DFT results

luzonite Ga0.75Al0.25As [P-43m], Co replacing Ga, alloy with an ordered atomic arrangement
functional: r²SCAN
number of unpaired spins in charge state -1: 3
m_loc(Co), q = -1, PAW-sphere projection: 2.24 Bohr magnetons

4H-SiC, Rh interstitial, 4H polytype, charge +1, spin 1, about C3v symmetry, nucleus: C with 4 Si at 1.88 to 1.90 Å, 5.0 Å from the atom with the most spin, mean of 6 alike
functional: HSE06
remark: the ground state is unsure
isotropic ¹³C hyperfine coupling constant: 3.17 MHz
dipolar ¹³C hyperfine coupling constant T (A∥ = a_iso + 2T): 0.27 MHz
net unpaired spin inside the atomic Voronoi polyhedron: 0.005 electrons
integrated s spin density inside the atomic PAW sphere: 0.001 electrons
l = 1 component of the spin population in the atom's PAW sphere: 0.002 electrons

Al(Me-amd)(ads) → Al(ads) + Me-amd(ads) on Co(0001), Me-amd: N,N'-dimethylacetamidinate
functional: rev-vdW-DF2
remark: this method missed its lab check
activation energy from the adsorbed reactant: 1.02 eV

fluorinated monoclinic HfO2(-111), with 18.3 F per nm², C atom (bonded to N and 3 C; one of 2 alike) of intact adsorbed SiH2(NHtBu)2, coverage 0.76 per nm²
functional: r2SCAN ΔSCF on r2SCAN+rVV10 geometries
remark: not checked against measurements; the surface is metastable, as it has a lower form; a bond of the surface opens
core-level C 1s binding-energy shift (relative to C bonded to N and 3 C in gaseous SiH2(NHtBu)2): 0.02 eV
initial-state part of the C 1s shift (relative to C bonded to N and 3 C in gaseous SiH2(NHtBu)2): 0.85 eV
final-state (screening) part of the C 1s shift (relative to C bonded to N and 3 C in gaseous SiH2(NHtBu)2): -0.83 eV

PtSi [Pnma], free-standing 1.68 nm thick (100) film, 24 atomic layers, both faces Si-terminated and cut 0.96 Å above the next Pt layer, 300 K, current along [010]
functional: RPBE on rescaled r2SCAN geometries
remark: not checked against measurements
conductance per unit width in the ballistic limit (Fermi energy shifted by -0.2 eV): 9.12 G₀/nm
conductance per unit width in the ballistic limit (Fermi energy shifted by -0.1 eV): 8.35 G₀/nm
conductance per unit width in the ballistic limit (Fermi energy shifted by +0.1 eV): 7.18 G₀/nm
conductance per unit width in the ballistic limit (Fermi energy shifted by +0.2 eV): 7.29 G₀/nm

AlN(0001), with three F for every four top Al atoms, Cl atom (bonded to Si, and to Al of the surface; Cl-Si 2.34 Å, Cl-surface Al 2.33 Å; one of 2 alike) of intact adsorbed SiCl4, coverage 1.00 per nm²
functional: r2SCAN on r2SCAN+rVV10 geometries
remark: the slab has an unscreened polarization field; at best metastable, as a reacted form is lower; a bond of the surface opens
Bader charge on Cl in the ground state: -0.71 e
Cl Bader charge (core-hole state, incl. hole charge): -0.01 e
number of electrons gained by the adsorbate on core-hole formation from Bader analysis, which overestimates the charge transfer: 0.18
max–min spread in initial-state Cl 2p3/2 chemical shifts among like atoms: 0.17 eV

surface reaction CO2(a) → CO(a) + O(a) on Ru(10-15) at a pre-existing CO coverage of 8.9 nm⁻², 1.35 nm² surface supercell
functional: harmonic transition-state theory on rev-vdW-DF2
remark: this method missed its lab check on clean surfaces' barriers; the layer rearranges into a higher form than its reference, and a lower one may exist; the search may have missed a lower arrangement of the layer
log10 k_fwd (s⁻¹) at 200 °C: 6.0
log10 k_fwd (s⁻¹) at 300 °C: 7.3
log10 k_fwd (s⁻¹) at 400 °C: 8.2
common logarithm of the rate constant of the back reaction in s⁻¹ per site, at 300 °C and unit coverages: 2.7

amorphous SiO2 with a surface concentration of 1.4 free –OH sites/nm², etch step (*O)3Si(OH) + HF(g) + H2O(g) → (*O)3SiF + H2O(g) + H2O(g) (HF replacing OH, with H2O as the proton's relay), Si site with initial Si-O bond lengths of 1.62, 1.63, 1.65 and 1.66 Å, cleavage of the 1.62 Å bond, 1.45 nm² surface cell
functional: HSE06-D3(BJ)//r2SCAN+rVV10 with a ωB97M-V cluster correction
remark: r2SCAN+rVV10 missed its lab check on barriers; one patch of a glass that a learned potential made; one site of one small amorphous model; the surface is metastable, as it has a lower form
reaction barrier measured from the adsorbed initial state: 0.70 eV
relative TS energy (separated reactants = 0): -0.49 eV
reverse barrier from the adsorbed products: 0.57 eV
effective barrier (largest energy rise from an earlier to a later state along the pathway, including desorption): 0.82 eV

P replacing Si near the interface of HfSiO4 on Si(001), 3.2 Å deep in Si, interface 1, top HfSiO4/Si(001) interface
functional: r²SCAN
remark: one site in one model; shallow levels aren't counted
single stable charge state over the full range of E_F in the Si gap: 1 e

Ni2Al3 [P-3m1], interstitial Br, most stable site, Br taken from Br2 gas
functional: RPBE on rescaled r2SCAN geometries
remark: not checked against measurements; the lowest interstitial has a host atom off its site, which may take a high barrier to reach
energy of solution ΔE_sol (ZPE not included): 3.27 eV
zero-point-corrected dissolution energy (zero-point term from r²SCAN): 3.29 eV

polar o-phase (Pca21) Hf0.5Zr0.5O2 (010) film with 6 layers of metal ions and vacuum on both sides, polarization along c, alternating Hf and Zr planes, 2 O per 27 Å² cell on each surface replaced by 2 F each
functional: PBEsol on r2SCAN+rVV10 geometries
remark: not checked against measurements; the bare film is only metastable; it may have no barrier to the lower form; only metastable
total-energy change per oxygen atom of the bare film replaced by 2 F, with uptake of HF and release of H2O (exothermic if negative): -2.313 eV

diamond cubic Si, complex of Sn on a lattice site and Pt on a lattice site, charge +1, spin 1/2, about Cs symmetry, nucleus: Si with 1 Pt at 2.34 Å and 3 Si at 2.34 to 2.39 Å, 4.04 Å from the atom with the most spin, mean of 2 alike
functional: DD-PBE0 on HSE06 geometries
remark: the isotropic part lacks core polarization
²⁹Si isotropic hf coupling (A_xx + A_yy + A_zz)/3: -13.4 MHz
²⁹Si dipolar hyperfine coupling T (A∥ = a_iso + 2T): -6.57 MHz

gas-phase dissociative electron attachment e⁻ + Si(OMe)3(dmae) → Si(OMe)3⁻ + dmae, dmae: 2-dimethylaminoethoxo
functional: B2GP-PLYP-D3(BJ)//ωB97X-D3(BJ)
remark: not checked against measurements
thermodynamic threshold (T = 0 K): 4.10 eV

clean GaAs(110), F atom (in FN; bonded to N) of reacted NF3 (split into FN (on As and Ga) and 2 × F (on Ga)), surface coverage 0.74 nm⁻²
functional: r2SCAN on r2SCAN+rVV10 geometries
remark: other products may be lower; less sure, as electrons probably drifted into a level that the hole pulls down
F Bader charge (core-hole state, incl. hole charge): 0.15 e
number of electrons gained by the adsorbate on core-hole formation from Bader analysis, which overestimates the charge transfer: 0.66

the reaction SiHCl3* → SiCl3* + H* on Si-terminated NiSi2(111) precovered with 5.2 CH2CHCH2 per nm², 1.15 nm² cell
functional: optB88-vdW//rev-vdW-DF2
remark: the same calculation in rev-vdW-DF2 missed its lab check on clean surfaces' barriers; the layer has a lower arrangement that the search missed; the surface itself rearranges; the search may have missed a lower arrangement of the layer; no saddle was found on the path
peak energy of the proposed reaction pathway with respect to the gaseous reactant: 0.39 eV

wurtzite GaN, complex of a Ga vacancy and Be replacing Ga, total spin moment of 2 μB in the -2 charge state and 1 μB in the -3 charge state
functional: HSE06
remark: the pair isn't bound at some charges; such barriers missed their lab check, and real ones can be far lower
Marcus barrier for electron capture in charge state -2: 0.09 eV
activation barrier for capture of a hole at charge -3, Marcus model: 1.04 eV